First-principles data

We ran HSE06 hybrid DFT on AgCuNiSn (Pmmm, no. 47) and found that its density of states within about 0.2 eV of the Fermi level is 0.295 states/eV per atom and its mean Fermi velocity is 9.544 10⁵ m/s.